Computed values

Crystal; System; Functional; Remark; Result
thermal ALD of NiAl on Al-terminated NiAl(100) using Ni(CH2CHCH2)2 and then Al(C2H5)3; doses: 10 Pa for 2 s then 100 Pa for 10 s, with 5 s purges; a mean-field microkinetic model on r²SCAN+rVV10//rev-vdW-DF2 (worse than guessing on published processes); "this model missed its lab check; growth from the precursor alone may be false; the model has no sink for the precursor's carbon, so any that stays limits growth; no growth of NiAl; that may be false, as this functional puts deposition too far uphill; the co-reactant alone keeps depositing its own metal"; "net GPC (Al, 100 °C) 0.00 atoms/nm²; net GPC (Ni, 100 °C) 0.00 atoms/nm²"
thermal ALD of Ni2Al3 on Al-terminated Ni2Al3(10-11) using Ni(CO)4 and then AlH(CH3)2; doses: 10 Pa for 2 s then 100 Pa for 10 s, with 5 s purges; a mean-field microkinetic model on rev-vdW-DF2 (worse than guessing on published processes); "this model missed its lab check; growth from the precursor alone may be false; the model has no sink for the precursor's carbon, so any that stays limits growth; the cycles deposit an excess of the co-reactant's metal, with solid Al2O3 favoured; the co-reactant alone keeps depositing its own metal; the precursor alone deposits more if its residues can form a compound"; "net GPC (Al, 300 °C) 910000 atoms/nm²; net GPC (Ni, 300 °C) 0.00 atoms/nm²"
thermal ALD of CuAl on Al/Cu-terminated η2-CuAl(001) (axes b < c < a) from Cu(acac)2, then Al(CH3CH(CH2)CH3)3; doses: 10 Pa for 2 s then 100 Pa for 10 s, with 5 s purges, acac: acetylacetonate; a mean-field microkinetic model on RPBE//rev-vdW-DF2 (worse than guessing on published processes); "this model missed its lab check; growth from the precursor alone may be false; the precursor already loosens a ligand as it lands; the model has no sink for the precursor's carbon, so any that stays limits growth; saturation is unsure, as dense layers rebuild the surface; no growth of CuAl, with solid Al2O3 favoured; that may be false, as this functional puts deposition too far uphill"; "net GPC (Al, 100 °C) 0.00 atoms/nm²; net GPC (Cu, 100 °C) 0.00 atoms/nm²; net GPC (Al, 200 °C) 0.00 atoms/nm²; net GPC (Cu, 200 °C) 0.00 atoms/nm²"
thermal ALD of CuAl2 on Al/Cu-terminated θ-CuAl2(101) from Cu(P(CH3)3)(acac), then Al(C2H5)3; doses: 10 Pa for 2 s then 100 Pa for 10 s, with 5 s purges, acac: acetylacetonate; a mean-field microkinetic model on r²SCAN+rVV10//rev-vdW-DF2 (worse than guessing on published processes); "this model missed its lab check; growth from the precursor alone may be false; the precursor already loosens a ligand as it lands; the model has no sink for the precursor's carbon, so any that stays limits growth; saturation is unsure, as dense layers rebuild the surface; no growth of CuAl2, with solid Al2O3 favoured; that may be false, as this functional puts deposition too far uphill"; "net GPC (Al, 100 °C) 0.00 atoms/nm²; net GPC (Cu, 100 °C) 0.00 atoms/nm²"
thermal ALD of RuAl on Al/Ru-terminated RuAl(110) from Ru(EtCp)2, then AlH(CH3)2; doses: 10 Pa for 2 s then 100 Pa for 10 s, with 5 s purges; a mean-field microkinetic model on optB88-vdW//rev-vdW-DF2 (worse than guessing on published processes); "this model missed its lab check; the model has no sink for the precursor's carbon, so any that stays limits growth; no growth of RuAl, with solid C favoured; that may be false, as this functional puts deposition too far uphill; not yet steady"; "net GPC (Al, 400 °C) 0.032 atoms/nm²; net GPC (Ru, 400 °C) 0.00 atoms/nm²"